formula	space group	method	DOS near EF (about ±0.2 eV) [states/eV per atom]
SnTiS₄	P2/m	vdW-DF-cx	0.171